short-circuited Pt(110)/Pca2_1-Hf0.5Zr0.5O2(001)/Pt(110) heterostructure, 8 cation planes thick, ordered alloy, fcc Pt strained to fit the film, abrupt single-domain model, polarization counted from cubic fluorite, polarized from bottom to top, with one O moved from the film's outermost layer into the electrode at the bottom interface, one per 79 Å², neutral cell
functional: r2SCAN+rVV10
remark: not checked against measurements; the electrode is strained by up to 5.7%; an electrode reconstructed; the defect is spread over several sites
distance from the emptied site to the nearest Zr (after relaxation): 2.08 Å
distance from the emptied site to the nearest Pt (after relaxation): 1.47 Å
distance from the emptied site to the nearest O (after relaxation): 2.27 Å
distance from the emptied site to the nearest Hf (after relaxation): 2.23 Å
distance from the moved O to the nearest Pt (after relaxation): 1.96 Å